When the reaction Mo(CH2CHCH2)Cp(CO)2* → Mo(cyclo[CCHCHCHCH])(CH2CHCH2)(CO)2* + H* on Mo(110) precovered with 4.6 O per nm² (simulation cell of 1.75 nm² in the surface plane) is calculated with optB88-vdW//rev-vdW-DF2 (remark: the same calculation in rev-vdW-DF2 missed its lab check on clean surfaces' barriers; the barrier may be too high, as the path starts above the reactants' lowest state; any barrier to entering the layer is left out), the transition-state energy referenced to the vapour-phase reactant is -2.81 eV.

We ran optB88-vdW//rev-vdW-DF2 on Al(N(CH3)2)3* -> Al(N(CH3)2)2* + N(CH3)2* on Al/Ni-terminated NiAl(110) with 8.5×10¹⁴ CO cm⁻² preadsorbed (simulation cell of 1.64 nm² in the surface plane) (remark: the same calculation in rev-vdW-DF2 missed its lab check on clean surfaces' barriers; the surface itself rearranges; any barrier to entering the layer is left out) and found that its transition-state energy referenced to the vapour-phase reactant is -0.16 eV.

We ran r²SCAN+rVV10//rev-vdW-DF2 on the formation of COOH* and H* from HCOOH* on the Ir(211) slab with EtCp preadsorbed at a surface density of 1.6 nm⁻² (simulation cell of 1.82 nm² in the surface plane) (remark: the same calculation in rev-vdW-DF2 missed its lab check on clean surfaces' barriers; any barrier to entering the layer is left out) and found that its transition-state energy referenced to the vapour-phase reactant is -0.98 eV.

We ran r²SCAN+rVV10//rev-vdW-DF2 on the splitting of AlH(CH3)2* into AlH(CH3)* and CH3* on the aluminum-terminated (110) face of Al3Ta already carrying 7.2 adsorbed bromine atoms per square nanometer (simulation cell of 1.4 nm² in the surface plane) (remark: the same calculation in rev-vdW-DF2 missed its lab check on clean surfaces' barriers; the layer has a lower arrangement that the search missed; the surface itself rearranges; counts from the reactant's rearranged layer; the top may be too high, as its layer is in a higher form than the reactant's; may include a further rebuilding of the surface; any barrier to entering the layer is left out) and found that its transition-state energy referenced to the vapour-phase reactant is -0.81 eV.